Computed values

At the ωB97M-V/SMD//B3LYP-D4 with no outer waters level, [TiF₂(OH)₃(H₂O)]²⁻ dissolved in water (octahedral, S = 1/2) shows a lowest Ti–F Wiberg bond index of 0.41, a maximum Ti–F Wiberg bond index of 0.48, a smallest Ti–O(hydroxide) Wiberg bond index (WBI) of 0.51, a WBI_max(Ti–OH) of 0.59 and a titanium–water Wiberg bond order (WBO) of 0.17.